Task: estimate the revTPSS result for tetragonal CoTi3Cu4 [P4mm] (using the CoNi3Cu4 cell parameters).
Answer: theoretical VBM–CBM gap 0.00 eV

Q: What does r²SCAN give for rhombohedral La2MnAlO6 [R-3]?
A: The cell volume per atom is 11.5 Å^3/atom.

Q: What does EAM (force field) give for trigonal Fe2Co9Pd [P3m1] (remark: without LO-TO splitting)?
A: The highest-frequency Γ mode without LO–TO splitting is 315 cm-1.

Task: estimate the r²SCAN result for monoclinic La4FeCuCo2Ge8 [Cm].
Answer: N(E) within ~0.4 eV of E_F 0.510 states/eV per atom

Q: What does HSE06 give for cubic BaSnF6 [Fm-3m] (biaxial ε_∥ = +1.6%, (111) plane)?
A: The CBM effective mass is 0.68 m0.

Task: estimate the PBEsol+DMFT result for tetragonal MnPt3 [P4/mmm] ((001) plane strained biaxially by +2.4%, remaining dimensions unchanged).
Answer: largest screened d-shell local moment in the paramagnetic phase 3.742 μB and largest unscreened (instantaneous) d-shell local moment 3.875 μB

Q: What does PBEsol give for hexagonal Sc2GeN [P63/mmc]?
A: The cell volume per atom is 15.0 Å^3/atom.

Q: What does PET-OMat-S (machine-learned potential) give for monoclinic CsZn2I5 [C2] (remark: without LO-TO splitting)?
A: The highest-frequency Γ mode without LO–TO splitting is 197 cm-1.